Simulation summary

| compound | symmetry | theory | average volume per atom [A^3/atom] |
|---|---|---|---|
| Zr3Pb2BaO9 | C2 | SevenNet-l3i5 (machine-learned potential) | 15.4 |